Simulation summary

With r2SCAN+rVV10, we obtain for tetragonal ScSeCl (P42/mmc, no. 131) a distance to the next valence band of 0.00 eV.
With DFT-r2SCAN, we obtain for hexagonal Ti4SnGeN2 (P-6m2, no. 187) a plasma frequency of 4.80 eV, a rms Fermi velocity of 4.37 ×10⁵ m/s, a resistivity times mean free path of 10.8 ×10⁻¹⁶ Ω m², a lowest plasma frequency of 2.53 eV, a highest plasma frequency of 5.60 eV and a resistivity times mean free path along best axis of 8.20 ×10⁻¹⁶ Ω m².
With DFT-r2SCAN, we obtain for monoclinic V9Mn2 (C2/m, no. 12) a permittivity at 633 nm (ε1) of 1.6 and a permittivity at 633 nm (ε2) of 31.
Calculations on monoclinic NaHSeO4 (sodium biselenate) (P21/c, no. 14) with DFT-r2SCAN yield a bulk over shear modulus of 1.81, a longitudinal sound speed of 4.00 km/s, a transverse sound speed of 2.26 km/s, a mean sound speed of 2.51 km/s, a Debye temperature of 319 K and a minimum lattice thermal conductivity of 0.86 W/(m K).
With DFT-r2SCAN, we obtain for tetragonal HfZr3Cu2 (P4/mmm, no. 123) a plasma frequency of 3.59 eV, a rms Fermi velocity of 3.36 ×10⁵ m/s, a resistivity times mean free path of 13.9 ×10⁻¹⁶ Ω m², a lowest plasma frequency of 3.12 eV, a highest plasma frequency of 3.80 eV and a resistivity times mean free path along best axis of 12.0 ×10⁻¹⁶ Ω m².
Calculations on tetragonal LaGaSi (I41md, no. 109) with DFT-r2SCAN yield a states at the Fermi level per eV per atom of its element (La 5d) of 0.36, a states at the Fermi level per eV per atom of its element (La 4f) of 0.071, a states at the Fermi level per eV per atom of its element (Ga 4s) of 0.060, a states at the Fermi level per eV per atom of its element (Ga 4p) of 0.11 and a states at the Fermi level per eV per atom of its element (Si 3p) of 0.099.
With DFT-r2SCAN, we obtain for Zr3CoIr2ZnAl2 (Amm2) a states at Fermi level with spin-orbit coupling of 0.61 per eV per atom and a cohesive energy with spin-orbit coupling of 5.51 eV/atom.
Calculations on monoclinic KTlS (P21/m, no. 11) with r2SCAN+rVV10 yield a calculated least direct gap with spin-orbit coupling of 1.96 eV.
With DFT-r2SCAN, we obtain for rhombohedral LaCo3Si7 (R-3c, no. 167) a reflectance (450 nm) of 50 %, a reflectance (550 nm) of 50 %, a reflectance (633 nm) of 51 % and a reflectance (650 nm) of 51 %.
With DFT-r2SCAN, we obtain for Rb4BeO3 (P-1) a r2SCAN gap without the coupling of 2.29 eV.
With r2SCAN shifted to the HSE06 gap, we obtain for monoclinic K3BrF6 (P21/c, no. 14) an onset of direct absorption at 1 per μm of 5.04 eV, a calculated onset above band gap of 0.01 eV, an onset of direct absorption at 10 per μm of 5.13 eV, a direct absorption at 589 nm of 0.00 per μm and an efficiency of an ideal solar cell 0.5 μm thick by direct absorption of 0.0 %.
Calculations on rhombohedral LaAgAl2 (R-3m, no. 166) with DFT-r2SCAN yield a resistivity times mean free path along worst axis of 22.9 ×10⁻¹⁶ Ω m².
Calculations on monoclinic Ag2TeSeS2 (Cc, no. 9) with DFT-HSE06 yield a calculated band gap of 1.87 eV.
With r2SCAN+rVV10, we obtain for C16H12CdN6O4 (C2/c) a calculated band gap of 2.29 eV.
Calculations on orthorhombic Ba2CaWN4 (Pmmn, no. 59) with DFT-HSE06 yield a calculated band gap of 2.33 eV.
Calculations on tetragonal Ca2Pd3InGe4 (P-4m2, no. 115) with DFT-r2SCAN yield a plasma frequency of 4.99 eV, a rms Fermi velocity of 6.66 ×10⁵ m/s, a resistivity times mean free path of 13.7 ×10⁻¹⁶ Ω m², a lowest plasma frequency of 3.94 eV, a highest plasma frequency of 5.44 eV and a resistivity times mean free path along best axis of 11.6 ×10⁻¹⁶ Ω m².